{"formula": "hydroxylated wurtzite ZnO(0001) (5.6 bridging OH/nm²)", "case": "surface Zn atom (bonded to 3 O, and to O of the adsorbate; 1.3 Å below the adsorbate-free surface's top heavy atom) beside intact adsorbed hexafluoroacetylacetone (enol), coverage 0.92 per nm²", "xc": "PBEsol ΔSCF on r2SCAN+rVV10 geometries", "remark": "its lab check passed, but had no case like this; the slab has an unscreened polarization field; the slab's own field lowers the top's lines by roughly 0.2 eV against the substrate's; its calibration, in a metal, may not carry over; a bond of the surface opens", "core-level Zn 2p3/2 binding energy (from the vacuum level of the adsorbate-free surface, calibrated to one measured line) [eV]": 1024.04}
{"formula": "clean Cu(111)", "case": "Zn atom (bonded to 2 C, and to 2 Cu of the surface) of intact adsorbed ZnEt2, coverage 0.67 per nm²", "xc": "RPBE ΔSCF on r2SCAN+rVV10 geometries", "remark": "its lab check passed, but had no case like this; its calibration, in a metal, may not carry over; at best metastable, as a reacted form is lower", "core-level Zn 2p3/2 binding energy (from the Fermi level, calibrated to one measured line) [eV]": 1021.18}
{"formula": "clean Co(0001)", "case": "Zn atom (in CH3Zn; bonded to C, and to 3 Co of the surface) of reacted ZnMe2 (split into CH3Zn (on Co) and CH3 (on Co)), coverage 1.19 per nm²", "xc": "r2SCAN ΔSCF on r2SCAN+rVV10 geometries", "remark": "its lab check passed, but had no case like this; its calibration, in a metal, may not carry over; other products may be lower", "core-level Zn 2p3/2 binding energy (from the Fermi level, calibrated to one measured line) [eV]": 1021.18}
{"formula": "β-Si₃N₄ (101̄0) surface without adsorbates", "case": "Zn atom (bonded to 2 C, and to 2 N of the surface) of intact adsorbed ZnEt2, coverage 0.76 per nm²", "xc": "PBEsol ΔSCF on r2SCAN+rVV10 geometries", "remark": "its lab check passed, but had no case like this; its calibration, in a metal, may not carry over; at best metastable, as a reacted form is lower", "core-level Zn 2p3/2 binding energy (from the vacuum level of the adsorbate-free surface, calibrated to one measured line) [eV]": 1025.71}